Simulation summary

r²SCAN+rVV10//rev-vdW-DF2 predicts that solid In(C4H10NO)(Me)2 (C4H10NO has SMILES CNCCC[O-]) (molecular crystal, space group P21, 2 formula units per primitive cell, hypothetical packing copied from the Ga analogue) (remark: the same calculation in rev-vdW-DF2 missed its lab check on differences between like compounds; melting and decomposition are ignored; the real compound may be bridged, and far less volatile; a very soft mode may overstate the entropy and pressure) has a decadic logarithm of the saturation pressure p_sat in Pa at 25 °C of -4.6, a decadic logarithm of the saturation pressure p_sat in Pa at 100 °C of -0.3, a decadic logarithm of the saturation pressure p_sat in Pa at 150 °C of 1.7, a decadic logarithm of the saturation pressure p_sat in Pa at 200 °C of 3.2 and a T_sub at a vapor pressure of 1 Torr of 436 K.
PBEsol on HSE06 geometries predicts that a Ga dangling bond (backed by two As and one O) (charge +1; 0.9 Å into the In0.5Ga0.5As from the interface; nearest its centre are Ga at 0.0 Å, O at 1.8 Å and As at 2.4 Å) in a stack of Al2O3 film on a cation-terminated (001) In0.5Ga0.5As substrate (remark: atoms' shifts narrowly missed their lab check; one small model of the interface; the alloy is an ordered stand-in) has a defect-induced Ga 2p BE shift in the initial-state approximation (one atom, 0.0 Å from the defect center) of 1.12 eV, a defect-induced O 1s BE shift in the initial-state approximation (one atom, 1.8 Å from the defect center) of 0.78 eV, a defect-induced As 3d BE shift in the initial-state approximation (one atom, 2.4 Å from the defect center) of 0.48 eV, a defect-induced As 3d BE shift in the initial-state approximation (one atom, 2.5 Å from the defect center) of 0.51 eV, a defect-induced O 1s BE shift in the initial-state approximation (one atom, 3.0 Å from the defect center) of 0.39 eV and a defect-induced Al 2p BE shift in the initial-state approximation (one atom, 3.0 Å from the defect center) of 0.45 eV.
r²SCAN+rVV10 predicts that a pseudomorphic Ir film on Al(100) (θ = 3 ML) has a surface work function of 5.81 eV, a shortest distance between the first layer and substrate Al atoms of 2.56 Å, a top-layer spin magnetic moment per atom (Hirshfeld, absolute value) of 0.00 Bohr magnetons and a d-band center (εd) of the topmost layer relative to EF of -2.04 eV.
HSE06-D3(BJ)//r²SCAN+rVV10 predicts that the reaction O-[C4H12NSi]* + MoO2Cl2 → O-MoOCl2(O[C4H12NSi])* at a full inhibitor layer of bis(dimethylamino)dimethylsilane (bound by SiMe2(NMe2)2 + H* → SiC4H12N* + C2H7N; 1.8 per nm²), less one molecule per cell, on a-Al2O3 with a surface OH coverage of 7.2 per nm² (surface cell area 1.11 nm²) (remark: not checked against measurements; an unconfirmed saddle; one patch of a glass that a learned potential made; other bonds change too; the slab has a lower form) has an apparent barrier (transition state vs. separated reactants) of -0.26 eV and an Ea from the adsorbed state of 1.29 eV.